the second transition state in the aqueous cleavage of the Sn-N bond of Sn(OH)3-NHSn(OH)3 (a cluster model of the oxidised surface of a nitride of Sn) by HF, 3 further explicit waters, etchant at 1 mol/L, a path on which the metal first binds the new group; at this point: Sn-N breaks / ωB97M-V/SMD//B3LYP-D4 / Sn-N Wiberg bond order (bond to the leaving group) 0.07 / intrinsic atomic orbital charge on the central Sn 2.01 e / intrinsic atomic orbital charge on the leaving N -0.99 e
SiH₃ adlayer on the Si-terminated MoSi₂(112) surface (tetragonal phase), 1.24 nm² cell / r2SCAN+rVV10//rev-vdW-DF2 (remark: not checked against measurements; the surface itself rearranges) / mean formation energy per adsorbate (8.1 per nm², against SiH4(g) and H2(g)) -0.36 eV
the gas-phase ion-pair formation e⁻ + GaMe(OSiH3) → GaMe⁺ + SiH3O⁻ + e⁻ / r2SCAN-D4//ωB97X-D3(BJ) (remark: not checked against measurements) / thermochemical threshold energy at 0 K 7.85 eV
isolated neutral As–I diatomic system, lowest electronic state found, head-on collision, by centre-of-mass energy / scalar-relativistic CCSD(T) (remark: not checked against measurements) / distance of closest approach (at 1 eV) 1.985 Å / distance of closest approach (at 3 eV) 1.892 Å / distance of closest approach (at 10 eV) 1.708 Å / distance of closest approach (at 30 eV) 1.473 Å / distance of closest approach (at 100 eV) 1.172 Å / distance of closest approach (at 300 eV) 0.915 Å